C-type dysprosium(III) oxide, Ti replacing Dy, at the 8a Wyckoff position with 6 O nearest neighbours, average distance 2.28 Å by DD-RSH-CAM (remark: less sure for a partly filled d or f shell; the host's gap may be too wide; this method missed its lab check) -> (0/+) defect level above the top of the valence band 4.39 eV, (0/+) defect level below the bottom of the conduction band 2.35 eV, (−/0) defect level above the top of the valence band 6.37 eV, (−/0) defect level below the bottom of the conduction band 0.36 eV
bixbyite In2O3 (space group Ia-3), interstitial Cu by HSE06 (remark: a lower state may be missing; less sure for a partly filled d or f shell; the host's gap may be too narrow; this method missed its lab check) -> (+/2+) defect level above the top of the valence band 1.37 eV, (+/2+) defect level below the bottom of the conduction band 1.24 eV
Mo on Se's site in free-standing monolayer MoSSe (Janus 2H) by HSE06 (remark: such values missed their lab check) -> (0/+) defect level above the top of the valence band 0.50 eV, (0/+) defect level below the bottom of the conduction band 1.60 eV, (+1/0) transition level referenced to vacuum -5.57 eV, (−/0) defect level above the top of the valence band 1.50 eV, (−/0) defect level below the bottom of the conduction band 0.60 eV, (0/-1) transition level referenced to vacuum -4.56 eV
HfZrO4 (space group Pc), La on Hf's site next to interstitial H, an ordered alloy, in its lowest form at each charge by r2SCAN (remark: not checked against measurements) -> (2−/0) defect level above the top of the valence band 3.03 eV, pressure coefficient of the (0/-2) transition level relative to the valence band maximum 4 meV/GPa, rate of change with pressure of E$_{C}$ − E$_{T}$ for the (0/-2) level 9 meV/GPa
HfSiO4 (space group I41/amd), interstitial Ru by G₀W₀@r²SCAN + r²SCAN relaxation energies (remark: a lower state may be missing; less sure for a partly filled d or f shell; a charge may not be stable; the host's gap may be too narrow; not converged with the cell's size; not checked against measurements) -> (+/2+) defect level above the top of the valence band 4.26 eV, (0/+) defect level above the top of the valence band 4.56 eV
Si_i (intralayer) in free-standing monolayer 2H-MoS$_{2}$ by rev-vdW-DF2 (remark: the same atoms are lower as another defect; such values missed their lab check) -> (0/+) defect level above the top of the valence band 0.09 eV, (0/+) defect level below the bottom of the conduction band 1.64 eV, (+1/0) transition level referenced to vacuum -6.07 eV, (−/0) defect level above the top of the valence band 1.70 eV, (−/0) defect level below the bottom of the conduction band 0.03 eV, (0/-1) transition level referenced to vacuum -4.46 eV
an adatom of Y on free-standing monolayer h-BN by r²SCAN+rVV10 (remark: the electrons may not be bound; such values missed their lab check) -> (−/0) defect level above the top of the valence band 4.81 eV, (0/-1) transition level referenced to vacuum -1.23 eV
Zr vacancy in freestanding monolayer 1T-ZrSe$_{2}$ by r²SCAN+rVV10+SOC (remark: such values missed their lab check) -> (0/2+) defect level above the top of the valence band -0.42 eV, (0/2+) defect level below the bottom of the conduction band 1.11 eV, (+2/0) transition level referenced to vacuum -6.26 eV, (2−/0) defect level above the top of the valence band 0.54 eV, (2−/0) defect level below the bottom of the conduction band 0.14 eV, (0/-2) transition level referenced to vacuum -5.29 eV
F on Se's site in free-standing monolayer 1T-HfSe2 by HSE06 (remark: a shallow level, mostly set by the cell's size; depends on the cell's size; such values missed their lab check) -> (0/+) defect level above the top of the valence band 1.16 eV, (0/+) defect level below the bottom of the conduction band 0.20 eV, (+1/0) transition level referenced to vacuum -4.98 eV
diamond cubic silicon, defect pair of Sb on a lattice site and H in an interstitial position, most stable geometry for each charge state by DD-r²SCAN (remark: the pair may not be bound) -> (0/2+) defect level above the top of the valence band 0.02 eV, pressure coefficient of the (+2/0) transition level relative to the valence band maximum -23 meV/GPa, rate of change with pressure of E$_{C}$ − E$_{T}$ for the (+2/0) level 6 meV/GPa
interstitial oxygen in amorphous indium gallium zinc oxide (In:Ga:Zn = 1:3:6), at a site where it rests at charge 0 as a peroxide ion, with O bonded to Ga at 1.92 Å, Zn at 2.02 Å, and O bonded to Zn at 2.05 Å, Zn at 2.06 Å, In at 2.65 Å by r2SCAN (remark: a learned potential made the glass; not checked against measurements, and a related check on crystals missed; one site in one model) -> (2−/0) defect level above the top of the valence band 0.44 eV
Te_i (intralayer) in free-standing monolayer 2H-MoTe$_{2}$ by r²SCAN+rVV10 (remark: such values missed their lab check) -> (+/2+) defect level above the top of the valence band -0.28 eV, (+/2+) defect level below the bottom of the conduction band 1.45 eV, (+2/+1) transition level referenced to vacuum -5.35 eV
Te vacancy in freestanding monolayer GaTe by HSE06 (remark: a charge is only barely stable; such values missed their lab check) -> (2−/−) defect level above the top of the valence band 2.17 eV, (2−/−) defect level below the bottom of the conduction band 0.00 eV, (-1/-2) transition level referenced to vacuum -3.56 eV
anatase titania, Bi replacing Ti, most stable geometry for each charge state by HSE06 (remark: not checked against measurements) -> (−/+) defect level above the top of the valence band 2.69 eV, pressure coefficient of the (+1/-1) transition level relative to the valence band maximum 27 meV/GPa, rate of change with pressure of E$_{C}$ − E$_{T}$ for the (+1/-1) level -28 meV/GPa
InAl7N8 (space group Cm), interstitial Ta, an ordered alloy by DD-RSH-CAM (remark: a lower state may be missing; spin-orbit coupling matters here, and is left out; less sure for a partly filled d or f shell; a charge may not be stable; this method missed its lab check) -> (+/2+) defect level above the top of the valence band 3.93 eV, (+/2+) defect level below the bottom of the conduction band 1.29 eV, (0/+) defect level above the top of the valence band 4.17 eV, (0/+) defect level below the bottom of the conduction band 1.05 eV
2H-molybdenum diselenide, Ge replacing Se by HSE06 -> (−/0) defect level above the top of the valence band 0.52 eV, (−/0) defect level below the bottom of the conduction band 0.90 eV, (2−/−) defect level above the top of the valence band 1.11 eV, (2−/−) defect level below the bottom of the conduction band 0.31 eV
GeAsSe (space group Pnna), interstitial O by HSE06 (remark: a lower state may be missing; a charge may not be stable; this method missed its lab check) -> (2−/0) defect level above the top of the valence band 2.06 eV, (2−/0) defect level below the bottom of the conduction band 0.25 eV
wurtzite gallium(III) nitride (space group P6$_{3}$mc), defect pair of Sc replacing Ga and a N monovacancy, net magnetization 0 μB (q = +3), 1 μB (q = +2), metastable geometry for q = +3 by HISS (remark: the pair isn't bound at some charges; this method missed its lab check) -> (2+/3+) defect level above the top of the valence band 0.54 eV, (2+/3+) defect level below the bottom of the conduction band 3.52 eV
monoclinic zirconium oxide, defect pair of F replacing O and an O monovacancy, most stable geometry for each charge state by HSE06 (remark: its two charges lie on unlike sites or axes; not checked against measurements) -> (0/+) defect level above the top of the valence band 4.73 eV, pressure coefficient of the (+1/0) transition level relative to the valence band maximum 3 meV/GPa, rate of change with pressure of E$_{C}$ − E$_{T}$ for the (+1/0) level -6 meV/GPa
ZnInGaO$_{4}$ (indium gallium zinc oxide) (space group R3m), F in an interstitial position by HSE06 (remark: a lower state may be missing; the host's gap may be too narrow; this method missed its lab check) -> (0/+) defect level above the top of the valence band 0.74 eV, (0/+) defect level below the bottom of the conduction band 2.30 eV, (−/0) defect level above the top of the valence band 1.06 eV, (−/0) defect level below the bottom of the conduction band 1.97 eV
monoclinic gallia, N replacing O, 4i site, CN = 3 (Ga), mean d = 1.87 Å by r²SCAN with HSE06 band edges (remark: the host's gap may be too narrow; this method missed its lab check) -> (0/+) defect level above the top of the valence band 1.39 eV, (0/+) defect level below the bottom of the conduction band 2.81 eV, (−/0) defect level above the top of the valence band 3.03 eV, (−/0) defect level below the bottom of the conduction band 1.16 eV [lab value: Ga2O3 (β, C2/m): defect level above the valence band = 0.165 eV (film, for N, acceptor)]
α-aluminium oxide, Ru replacing Al by DD-RSH-CAM (remark: less sure for a partly filled d or f shell; the host's gap may be too wide) -> (+/2+) defect level above the top of the valence band 2.36 eV, (+/2+) defect level below the bottom of the conduction band 7.62 eV, (0/+) defect level above the top of the valence band 3.72 eV, (0/+) defect level below the bottom of the conduction band 6.26 eV, (−/0) defect level above the top of the valence band 5.54 eV, (−/0) defect level below the bottom of the conduction band 4.44 eV
zinc blende Si$_{0.5}$Ge$_{0.5}$, Pt replacing Si, ordered alloy, total magnetic moment 1 μB for q = +1 and 2 μB for q = 0 by HISS (remark: the same atoms are lower as another defect; the spin is unsure; this method missed its lab check) -> (0/+) defect level above the top of the valence band 0.42 eV, (0/+) defect level below the bottom of the conduction band 0.93 eV
argutite (germanium oxide), Cl in an interstitial position by HSE06 (remark: a lower state may be missing; the host's gap may be too narrow; this method missed its lab check) -> (+/3+) defect level above the top of the valence band 1.28 eV, (+/3+) defect level below the bottom of the conduction band 2.53 eV, (−/+) defect level above the top of the valence band 3.31 eV, (−/+) defect level below the bottom of the conduction band 0.49 eV
diamond-cubic germanium, Zn in an interstitial position by DD-RSH-CAM (remark: an unsure finite-size correction; a charge may not be stable; a lower state may be missing; spin-orbit coupling matters here, and is left out; this method missed its lab check) -> (+/2+) defect level above the top of the valence band 0.08 eV, (+/2+) defect level below the bottom of the conduction band 0.63 eV
zinc-blende ZnSe (space group F-43m), Hf on Zn's site by r²SCAN with HSE06 band edges + a polaron self-interaction correction (remark: spin-orbit coupling matters here, and is left out; less sure for a partly filled d or f shell; the host's gap may be too narrow) -> (+/2+) defect level above the top of the valence band 1.66 eV, (+/2+) defect level below the bottom of the conduction band 0.76 eV
Ti on S's site in free-standing monolayer 2H-WS2 by r²SCAN+rVV10+SOC (remark: such values missed their lab check) -> (0/+) defect level above the top of the valence band 0.05 eV, (0/+) defect level below the bottom of the conduction band 1.66 eV, (+1/0) transition level referenced to vacuum -5.67 eV, (−/0) defect level above the top of the valence band 1.85 eV, (−/0) defect level below the bottom of the conduction band -0.14 eV, (0/-1) transition level referenced to vacuum -3.87 eV
monoclinic hafnium dioxide (space group P2$_{1}$/c), Ir in an interstitial position, most stable geometry for each charge state by r2SCAN (remark: not checked against measurements) -> (+/2+) defect level above the top of the valence band 1.62 eV, pressure coefficient of the (+2/+1) transition level relative to the valence band maximum 12 meV/GPa, rate of change with pressure of E$_{C}$ − E$_{T}$ for the (+2/+1) level -7 meV/GPa
diamond (carbon), F on a lattice site, most stable geometry for each charge state by DD-r²SCAN -> (0/+) defect level above the top of the valence band 1.19 eV, pressure coefficient of the (+1/0) transition level relative to the valence band maximum 5 meV/GPa, rate of change with pressure of E$_{C}$ − E$_{T}$ for the (+1/0) level 1 meV/GPa
wurtzite BeO (space group P63mc), F on O's site next to interstitial H, in its lowest form at each charge by HSE06 (remark: the pair may not be bound; not checked against measurements) -> (0/2+) defect level above the top of the valence band 4.36 eV, pressure coefficient of the (+2/0) transition level relative to the valence band maximum 1 meV/GPa, rate of change with pressure of E$_{C}$ − E$_{T}$ for the (+2/0) level 49 meV/GPa
Sb on W's site in free-standing monolayer 2H-WSe2 by dielectric-dependent range-separated hybrid r²SCAN (remark: a charge is only barely stable; such values missed their lab check) -> (2−/−) defect level above the top of the valence band 2.52 eV, (2−/−) defect level below the bottom of the conduction band 0.05 eV, (-1/-2) transition level referenced to vacuum -3.24 eV
hexagonal La2O3 (space group P-3m1), Al on La's site next to F on O's site, in its lowest form at each charge by DD-r²SCAN (remark: not checked against measurements) -> (0/+) defect level above the top of the valence band 5.20 eV, pressure coefficient of the (+1/0) transition level relative to the valence band maximum 7 meV/GPa, rate of change with pressure of E$_{C}$ − E$_{T}$ for the (+1/0) level -4 meV/GPa